First-principles data

Compound; Case; Method; Maximum restoring force on the Cl atom [eV/Å]; Cl rise at F_max [Å]; θ_exit (from the surface normal, as the Cl comes clear) [degrees]; Kinetic energy of the outgoing chlorine atom transverse to the surface normal as it comes free [eV]; Kinetic energy in the slab upon escape of the chlorine atom [eV]; Largest substrate-atom displacement u_max at the instant the emitted Cl gets clear [Å]
pristine Ge(100) in the p(2×2) buckled-dimer reconstruction after an uptake of 12.5 Cl atoms nm⁻²; recoil ejection of Cl from the surface, outermost Cl atom with 1 Cl-Ge bond to the surface, 4.793 eV recoil along the outward surface normal, 1.28 nm² cell, 0 K, single trajectory; r2SCAN molecular dynamics; 2.20; 0.78; 33; 0.28; 0.23; 0.62